crystal	symmetry	method	result
Mg₅Zn₄	P6₃/mcm	DFT-r2SCAN	per-atom electron population of the occupied Zn(3d) states 10; occupied Zn 3d band center relative to the Fermi level -7.65 eV
K₂Pd₃As	R-3m	DFT-r2SCAN	minimum Pd–As interatomic distance 2.64 Å; closest K–K contact distance 3.00 Å